Within transition-state theory on r2SCAN+rVV10 (no better than guessing on published processes), the initial uptake of tetrakis(dimethylamido)zirconium with no inhibitor on ruthenium native-oxide model, a disordered RuO₂ layer on Ru(0001) with an OH density of 3.8 per nm², against amorphous SiO₂ with an OH density of 4.1 per nm² (precursor partial pressure 10 Pa) (remark: this method missed its lab check on sticking probabilities; first steps on ideal surfaces, not a film's selectivity; one patch of a glass that a learned potential made; the slab has a lower form; this approach missed its lab check on selectivity; uptake on SiO2 may be too high; uptake on oxidised Ru may be too high) is found to have a lg of the uptake rate on surface-oxidised Ru relative to that on SiO₂, at 150 °C of 0.0, a lg of the uptake rate on surface-oxidised Ru relative to that on SiO₂, at 250 °C of 0.0 and a lg of the uptake rate on surface-oxidised Ru relative to that on SiO₂, at 350 °C of 0.0.